bare TiN(100), reaction [CO2]H* + RuO4 → [CO2]ORuO2(OH)* at a full inhibitor layer of HCOOH (bound by HCOOH → CHO2* + ½ H2; 5.6 per nm²), 1.78 nm² cell, gas at 10 Pa / transition-state theory on r2SCAN+rVV10 (remark: not checked against measurements; its electronic state is in doubt; with estimated vibrations) / log10 of the reverse rate constant in s⁻¹ (250 °C) -5.9 / log10 of the reaction probability per collision (250 °C) -0.2
MoH2Cp adsorbed on Mo(111) / rev-vdW-DF2 / net Bader charge on the adsorbate -0.62 e / work function change on adsorption (one adsorbate per 1.2 nm²) -0.47 eV / highest harmonic wavenumber of the adsorbate 3154 cm-1
a-In–Ga–Zn–O with cation ratio In:Ga:Zn = 3:1:1, O atom (neighbours In at 2.10 Å (which has 4 O), In at 2.24 Å (6 O), In at 2.42 Å (6 O), In at 2.50 Å (6 O); 3.35 Å from the defect) at an O vacancy (charge +1; the missing O was bonded to 4 In; nearest metals In at 2.1 Å, In at 2.2 Å, In at 2.6 Å, In at 2.6 Å and In at 3.7 Å) / r2SCAN meta-GGA (remark: not checked against measurements; a learned potential made the glass; it may ionize in a larger cell; this form is never the stable one in HSE06) / isotropic ¹⁷O hyperfine coupling -38.6 MHz / principal ¹⁷O hyperfine value (smallest in size) -29.2 MHz / principal ¹⁷O hyperfine value (middle in size) -29.3 MHz / principal ¹⁷O hyperfine value (largest in size) -57.1 MHz
vacuum-separated ZrO₂ (010) slab containing 6 cation planes and constructed from the antipolar orthorhombic structure (space group Pbca), Miller indices referred to a 10.1 × 5.3 × 5.1 Å cell, under -3% biaxial strain, clean surfaces / r2SCAN on r2SCAN+rVV10 geometries (remark: not checked against measurements) / surface energy (mean of both faces, relative to the equally strained crystal) 1.81 J/m² / energy relative to the bulk monoclinic (P21/c) phase without strain 579.6 meV per cation / energy of the equally strained crystal that it was cut from relative to the bulk monoclinic (P21/c) phase without strain 124.7 meV per cation / magnitude of the difference between its faces' vacuum levels 0.00 eV